{"compound": "a free-standing (101) film of 8 cation layers cut from polar orthorhombic (Pca21) Hf0.5Zr0.5O2", "system": "polar axis c, Hf and Zr in alternate planes, at -1.5% biaxial strain, with 1 × (OH⁻ added on the positive face and H⁺ added on the negative face) per 36 Å² cell", "method": "LDA on r2SCAN+rVV10 geometries", "remark": "not checked against measurements; rough, as the bare film leaves this phase", "E_ads per charge pair put on the faces of the bare film by taking up H2O (negative if favourable) [eV]": -3.664}
{"compound": "free-standing (001) slab of polar orthorhombic (Pca21) HfO2 with 8 cation layers", "system": "polar c axis, 26 Å² surface cell with 2 H2O adsorbed per face and 1 H⁺ moved from the P+ face to the P− face", "method": "r2SCAN+rVV10", "remark": "not checked against measurements; rough, as the bare film leaves this phase", "cumulative H2O adsorption energy per cell on the initially bare film (negative if energetically favoured) [eV]": -6.626}